- BH3 on Mo(110) with 7.1 preadsorbed F atoms per nm², slab area 1.12 × 10⁻¹⁴ cm² per cell: optB88-vdW//rev-vdW-DF2 (remark: the same calculation in rev-vdW-DF2 missed its lab check on clean surfaces; the layer rearranges into a higher form than its reference, and a lower one may exist) adsorption energy E_ads (negative = bound) -2.13 eV, adsorption energy difference from the bare surface (positive if weaker) 0.67 eV
- diamond cubic silicon, fluorine–carbon complex (F_i–C_Si), charge -1, Cs but nearly C2v symmetry, atom: the defect's C, with 4 Si and 1 F as neighbours: DFT-r2SCAN largest principal self-force constant with all other atoms frozen 17.1 eV/Å², on-site IFC (intermediate axis, other atoms fixed) 15.5 eV/Å², self-force constant along the softest principal axis with the rest of the lattice frozen 10.8 eV/Å²
- the aqueous cleavage of the Si-O bond of Si(CH(CH3)2)(OH)2-OSiH3 (a cluster model of a low-k film or a silane's monolayer) by water, 3 further explicit waters, in pure water, associative path: LC-ωPBE-D3(BJ)/SMD//B3LYP-D4 (remark: this method missed its lab check) overall free-energy barrier ΔG‡ (25 °C, largest climb from the reactants or any earlier minimum) 112.8 kJ/mol, per-bond log10 TST rate (rate in s⁻¹) in water alone at T = 25 °C -7.0
- an isolated pair of neutral Ar and Y atoms, lowest electronic state found, classical scattering by the repulsive part of the potential, by centre-of-mass energy: scalar-relativistic PBE0 (remark: not checked against measurements) cross section for momentum transfer at an energy of 100 eV 4.38 Å², cross section for momentum transfer at an energy of 300 eV 2.53 Å², cross section for momentum transfer at an energy of 1000 eV 1.22 Å², cross section for momentum transfer at an energy of 3000 eV 0.584 Å²
- amorphous indium gallium zinc oxide with an atomic ratio of In:Ga:Zn = 2:2:1, H atom (of a hydroxyl; nearest O at 0.973 and 2.05 Å; its O has Ga at 1.86 Å (which has 4 O), In at 2.31 Å (6 O), Zn at 2.39 Å (5 O)) at interstitial H (charge +1; as a hydroxyl; nearest metals Ga at 2.4 Å, In at 2.5 Å, Zn at 2.8 Å, Ga at 2.9 Å and In at 3.4 Å): DFT-r2SCAN (remark: such values missed their lab check, which had only other elements; a learned potential made the glass) electric quadrupole coupling constant C_Q of the ²H nucleus 0.275 MHz, electric field gradient asymmetry parameter 0.05
- dried a-SiO2 with strained, exposed Si sites and 1.4 free OH/nm², reaction PH2(tBu) → PH2* + tBu* (opening one of the surface's Si-O bonds; PH2(tBu) = (tert-butyl)phosphine), 1.45 nm² of surface per supercell: rev-vdW-DF2//r²SCAN+rVV10 (remark: r2SCAN+rVV10 missed its lab check on barriers; one patch of a glass that a learned potential made; the slab has a lower form) activation energy E_a referenced to the adsorbed state 1.93 eV, TS energy relative to separated reactants 0.75 eV
- H segregant at the Σ11 (113)[1-10] STGB in fcc Ir, areal solute density 1/0.86 nm⁻²: DFT-r2SCAN (remark: this method missed its lab check) E_seg,min (from a bulk Ir interstitial site, negative if bound) -0.43 eV
- the aqueous cleavage of the As-O bond of As(OH)2-OAs(OH)2 (a cluster model of the native oxide of a III-V compound of As) by OH⁻, 3 further explicit waters, etchant at 1 mol/L, associative path: ωB97M-V/SMD//B3LYP-D4 (remark: this method missed its lab check) free energy of the pre-reaction complex with respect to the isolated reactants at 25 °C -8.7 kJ/mol, Gibbs free energy change at 25 °C from the separated reactants to transition state 1 (As-O bond-forming step) 37.2 kJ/mol, G(adduct intermediate) − G(separated reactants) at 25 °C 33.1 kJ/mol, G_rel(TS2) at 25 °C (As–O bond rupture, isolated reactants = 0) 43.9 kJ/mol, ΔG of the product complex vs. separated reactants (25 °C) -10.2 kJ/mol
- bare Ru(0001) surface, reaction [C2H3O2]* + Ti(NMe2)4 → NMe2* + [C2H3O2]Ti(NMe2)3* (Ti(NMe2)4 = tetrakis(dimethylamido)titanium) at a full inhibitor layer of acetic acid (bound by AcOH → C2H3O2* + ½ H2; 7.6 per nm²), less one molecule per cell,, 1.57 nm² of surface per supercell: rev-vdW-DF2//r²SCAN+rVV10 (remark: not checked against measurements; a chelated product may be lower; a product has no bond to the surface, and might desorb) reaction energy from the separated reactants to the adsorbed products 0.59 eV
- amorphous In-Ga-O with In:Ga = 3:1, O atom (bonded to 4 In; to 3 In without the defect; 2.58 Å from the defect) at interstitial H (charge -1; as a hydroxyl; nearest metals In at 2.5 Å, In at 2.5 Å, In at 2.8 Å, In at 3.0 Å and In at 3.1 Å): DFT-r2SCAN (remark: not checked against measurements; a learned potential made the glass; it may ionize in a larger cell; metals trap two of the electrons, and in HSE06 such forms are almost never as stable as charge +1; includes a lasting rearrangement of the glass; without the cell's charged background, about 0.2 eV higher per unit of positive charge; with the core hole its sign may differ) initial-state contribution to the O 1s binding energy shift from the average over O atoms in the defect-free film -0.28 eV, ΔE_B(O 1s, initial state) with respect to the same site in the defect-free cell 0.11 eV
- rhombohedral ZnInGaO4 (indium gallium zinc oxide) in R3m, rhombohedral, iridium-on-zinc substitution: r²SCAN with HSE06 band edges (remark: an unsure finite-size correction; such peaks were too low in GaN) E_em (radiative e⁻ capture, initial charge +3) 0.69 eV
- a-Al2O3/β-Ga2O3(-201), Al atom (bonded to 5 O at 1.80 to 1.96 Å; 5.1 Å into the amorphous Al2O3 from the interface) in a stack: HSE06 ΔSCF (remark: atoms' shifts narrowly missed their lab check; one small model of the interface; the glass has partly ordered; the frozen core made Al's shifts 12% off in test molecules) ΔE_B(Al 2p) referenced to the average line position inside the a-Al2O3 layer 0.16 eV